Na4SeS5 in Cm was studied in r²SCAN+rVV10, where its energy of mixing from Na2S3 and Na2Se3 in the Cmc21 structure equals 0.943 meV/atom.